breakup of the free CuBr⁺ molecular ion into atomic copper and Br⁺ by ωB97M-V//ωB97X-D3(BJ) (remark: not checked against measurements; includes a large, rough spin-orbit shift) → dissociation energy (T = 0 K) 5.50 eV
gas-phase dissociation AlMe2(CH2Ph)⁺ → AlMe(CH2Ph) + CH3⁺ by ωB97M-V//ωB97X-D3(BJ) (remark: not checked against measurements) → dissociation energy (T = 0 K) 5.84 eV
the gas-phase dissociation SiCl2(NH2)2⁺ → SiCl(NH2)2⁺ + Cl by ωB97M-V//ωB97X-D3(BJ) (remark: not checked against measurements) → dissociation energy (T = 0 K) 1.63 eV
the gas-phase dissociation ZnMeF⁻ → ZnF⁻ + CH3 by ωB97M-V//ωB97X-D3(BJ) (remark: not checked against measurements; the ion is at best metastable; a dipole-bound anion wouldn't show in this basis) → dissociation energy (T = 0 K) 1.26 eV
the gas-phase dissociation CH2⁻ → CH⁻ + H by ωB97M-V//ωB97X-D3(BJ) (remark: not checked against measurements) → dissociation energy (T = 0 K) 3.71 eV
the gas-phase dissociation CF3COF⁺ → CF2CFO⁺ + F, parent molecule: trifluoroacetyl fluoride by ωB97M-V//ωB97X-D3(BJ) (remark: not checked against measurements) → dissociation energy (T = 0 K) 2.25 eV
the gas-phase dissociation TiF2(OH)⁻ → TiF2 + OH⁻ by ωB97M-V//ωB97X-D3(BJ) (remark: not checked against measurements) → dissociation energy (T = 0 K) 4.12 eV
gas-phase dissociation ZrCl4(py)⁺ → ZrCl3(py)⁺ + Cl, py: pyridine by ωB97M-V//ωB97X-D3(BJ) (remark: not checked against measurements) → dissociation energy (T = 0 K) 0.84 eV
the gas-phase dissociation Ir(MeCp)(CO)2⁻ → Ir(MeCp)(CO)⁻ + CO by ωB97M-V//ωB97X-D3(BJ) (remark: not checked against measurements) → dissociation energy (T = 0 K) 1.38 eV
Cl⁻ + Zr(NH$_{2}$) dissociation channel of isolated ZrCl(NH$_{2}$)⁻ by ωB97M-V//ωB97X-D3(BJ) (remark: not checked against measurements; a ground state's spin is unsure) → dissociation energy (T = 0 K) 2.58 eV
gas-phase dissociation VO(OiPr)2⁺ → VO(OiPr) + OiPr⁺ (rearranged) by ωB97M-V//ωB97X-D3(BJ) (remark: not checked against measurements) → dissociation energy (T = 0 K) 1.82 eV
gas-phase dissociation Ge(OH)(hfac)⁻ → Ge(OH) + hfac⁻, hfac: hexafluoroacetylacetonato by ωB97M-V//ωB97X-D3(BJ) (remark: not checked against measurements) → dissociation energy (T = 0 K) 2.38 eV
breakup of free PO(OH)⁺ into the OH⁺ fragment ion and its neutral partner PO by ωB97M-V//ωB97X-D3(BJ) (remark: not checked against measurements) → dissociation energy (T = 0 K) 6.81 eV
gas-phase dissociation AlMe2(Me-amd)⁺ → AlMe2 + Me-amd⁺ (rearranged), Me-amd: N,N'-dimethylacetamidinato by ωB97M-V//ωB97X-D3(BJ) (remark: not checked against measurements) → dissociation energy (T = 0 K) 5.69 eV
gas-phase dissociation BMe(OH)2⁺ → B(OH)2⁺ + CH3 by ωB97M-V//ωB97X-D3(BJ) (remark: not checked against measurements) → dissociation energy (T = 0 K) 0.69 eV
gas-phase dissociation IrCp(C2H4)(CO)⁺ → IrCp(CO)⁺ + C2H4 by ωB97M-V//ωB97X-D3(BJ) (remark: not checked against measurements) → dissociation energy (T = 0 K) 2.30 eV
gas-phase dissociation Ru(EtCp)Et⁺ → RuEt + EtCp⁺ by ωB97M-V//ωB97X-D3(BJ) (remark: not checked against measurements; a species has a lower, rearranged form; a ground state's spin is unsure) → dissociation energy (T = 0 K) 5.79 eV
gas-phase dissociation BMeBr⁺ → BMe⁺ + Br by ωB97M-V//ωB97X-D3(BJ) (remark: not checked against measurements) → dissociation energy (T = 0 K) 5.42 eV
the gas-phase dissociation AsH(NMe2)⁺ → AsH⁺ + NMe2 by ωB97M-V//ωB97X-D3(BJ) (remark: not checked against measurements) → dissociation energy (T = 0 K) 5.00 eV
the gas-phase dissociation BFBr⁺ → BF⁺ + Br by ωB97M-V//ωB97X-D3(BJ) (remark: not checked against measurements) → dissociation energy (T = 0 K) 5.41 eV
gas-phase dissociation GeMe2F⁻ → GeMe2⁻ + F by ωB97M-V//ωB97X-D3(BJ) (remark: not checked against measurements) → dissociation energy (T = 0 K) 5.61 eV
breakup of free HfCl(OH)⁺ into the OH⁺ fragment ion and its neutral partner HfCl by ωB97M-V//ωB97X-D3(BJ) (remark: not checked against measurements) → dissociation energy (T = 0 K) 11.56 eV
Ge(SiH$_{3}$)$_{2}$⁻(g) → Ge(SiH$_{3}$)⁻(g) + SiH$_{3}$(g) by ωB97M-V//ωB97X-D3(BJ) (remark: not checked against measurements) → dissociation energy (T = 0 K) 2.86 eV
the gas-phase dissociation IrCp(CO)(SMe2)⁻ (in loosely held pieces) → IrCp(CO)⁻ + Me2S by ωB97M-V//ωB97X-D3(BJ) (remark: not checked against measurements; the ion is at best metastable; a dipole-bound anion wouldn't show in this basis) → dissociation energy (T = 0 K) 0.42 eV